First-principles data

When the InBa₃O(210) surface (Pm3̄m, cubic) is calculated with r²SCAN, the work function is 2.27 eV. We ran r²SCAN on the Mo₃Ti₂Si₃(101) surface (I4/m, tetragonal) and found that its work function is 3.95 eV. When a (111) slab of geversite (PtSb₂) is calculated with r²SCAN, the work function is 4.59 eV. When the TlTi₂C(101̄2) surface (P6₃/mmc, hexagonal) is calculated with GGA-PBEsol, the work function is 3.43 eV. When the (210) surface of ZrNbN (P4/nmm) is calculated with r²SCAN, the work function is 3.32 eV. When the RuZr₄Te₄(110) surface (I4/m, tetragonal) is calculated with r²SCAN, the work function is 3.42 eV. When the (120) surface of Zr3P (P42/n) is calculated with r²SCAN, the work function is 3.50 eV. When the AlZnAu(311) surface (Fddd, orthorhombic) is calculated with r²SCAN, the work function is 4.17 eV.